compound & case & method & remark & result \\
\hline
bare TiN(100) & reaction C4H4N* + H2 → pyrrole + H* at a full inhibitor layer of pyrrole (bound by pyrrole → C4H4N* + ½ H2; 3.9 per nm²), 1.78 nm² cell, gas at 10 Pa & transition-state theory on rev-vdW-DF2//r2SCAN+rVV10 & r2SCAN+rVV10 missed its lab check on layers' densities and losses; a lower path may exist & base-10 logarithm of the reverse rate coefficient in s⁻¹ at 250 °C 8.5; log10 of the fraction of impinging molecules that react at 250 °C -11.1 \\
non-crystalline Al2O3 with 7.2 surface OH groups per square nanometer & reaction C6H12BO3* + H* → C6H13BO3 at a full inhibitor layer of pinacolborane (bound by HBpin + H* → BC6H12O2* + H2; 2.7 per nm²), slab cell with a surface area of 1.11 nm² & transition-state theory on r2SCAN+rVV10 & this method missed its lab check on layers' densities and losses; one patch of a glass that a learned potential made; the slab has a lower form & log10 of the net rate per site in s⁻¹ at 150 °C, for this reaction in the absence of competing ones 2.0; log10 of the net rate per site in s⁻¹ at 250 °C, for this reaction in the absence of competing ones 5.3; log10 of the net rate per site in s⁻¹ at 350 °C, for this reaction in the absence of competing ones 7.4; log10 of the net rate per site in s⁻¹ at 450 °C, for this reaction in the absence of competing ones 8.6 \\
non-crystalline SiO2 with 4.1 surface OH groups per square nanometer & bis(N,N'-diisopropylacetamidinato)cobalt adsorbed, 1.45 nm² surface unit cell, gas-phase pressure of 10 Pa & transition-state theory on optB88-vdW//r2SCAN+rVV10 & not checked against measurements; one patch of a glass that a learned potential made; the slab has a lower form & log10 of the equilibrium fractional coverage by the intact molecule at 250 °C, ignoring reactions -0.3 \\
clean (0001) facet of Ru & reaction Hf(NMe2)4 → C8H23HfN4* + H* (by C-H scission; Hf(NMe2)4 = tetrakis(dimethylamido)hafnium) at a full inhibitor layer of diethyl disulfide (bound by Et2S2 → 2 C2H5S*; 2.5 per nm²), slab cell with a surface area of 1.57 nm² & r2SCAN+rVV10 & the inhibitors move aside, over an unknown barrier & Bader net atomic charge of the reacting Ru at the saddle point 0.07 e; Bader net atomic charge of the reacting C at the saddle point 0.35 e; Bader net atomic charge of the reacting H at the saddle point -0.13 e \\
clean (110) facet of Mo & reaction [C5H14NSi]* + Ta(NtBu)(NMe2)3 → NMe2* + [C5H14NSi]Ta(NtBu)(NMe2)2* (Ta(NtBu)(NMe2)3 = (tert-butylimido)tris(dimethylamido)tantalum) at a full inhibitor layer of (dimethylamino)trimethylsilane (bound by SiMe3(NMe2) → SiC5H14N* + ½ H2; 2.0 per nm²), slab cell with a surface area of 1.54 nm² & r2SCAN+rVV10 & an unconfirmed saddle & Bader net atomic charge of the reacting Mo at the saddle point -0.09 e; Bader net atomic charge of the reacting Ta at the saddle point 2.46 e \\
amorphous Ta2O5 with 4.7 OH per nm², carrying the product of O-H* + Ru(dmpd)2 → O-Ru(dmpd)* + Hdmpd & reaction Ru(dmpd)* + H2 → RuH(dmpd)* + H* (with that H on an atom that held the fragment), 1.27 nm² cell & HSE06-D3(BJ)//r2SCAN+rVV10 & not checked against measurements; a lower path may exist; an unconfirmed saddle; one patch of a glass that a learned potential made; the adsorbed and transition states count from slightly different forms of the surface; the precursor's own reaction is doubtful; the slab has a lower form & barrier height measured from the adsorbed state 1.05 eV \\
clean (111) facet of Cu & reaction Ru(chd)(CO)3 → Ru(CO)3* + chd* (Ru(chd)(CO)3 = tricarbonyl(1,3-cyclohexadiene)ruthenium) at a full inhibitor layer of butanethiol (bound by BuSH → C4H9S* + ½ H2; 6.1 per nm²), 1.48 nm² surface unit cell, gas-phase pressure of 10 Pa & transition-state theory on optB88-vdW//r2SCAN+rVV10 & not checked against measurements; a surface atom is drawn up, over an unknown barrier; from a constrained structure, not a true saddle; its electronic state is in doubt; the final products' energy is unknown; the top may be a constrained point on the way into the layer; with estimated vibrations & log10 of the net rate per site in s⁻¹ at 150 °C, for this reaction in the absence of competing ones -36.4; log10 of the net rate per site in s⁻¹ at 250 °C, for this reaction in the absence of competing ones -29.8; log10 of the net rate per site in s⁻¹ at 350 °C, for this reaction in the absence of competing ones -25.2 \\
amorphous HfO2 with 6.7 OH per nm² & reaction [C6H6N]* + HfCp(OMe)3 → OMe* + [C6H6N]Hf(C5H5)(OMe)2 (HfCp(OMe)3 = (cyclopentadienyl)trimethoxohafnium) at a full inhibitor layer of aniline (bound by aniline + OH* → C6H6N* + H2O; 4.2 per nm²), less one molecule per cell,, 1.19 nm² cell, gas at 10 Pa & transition-state theory on optB88-vdW//r2SCAN+rVV10 & not checked against measurements; from a constrained structure, not a true saddle; one patch of a glass that a learned potential made; the products lie above the transition state; with estimated vibrations & log10(k/s⁻¹) from the adsorbed state at 250 °C -4.0 \\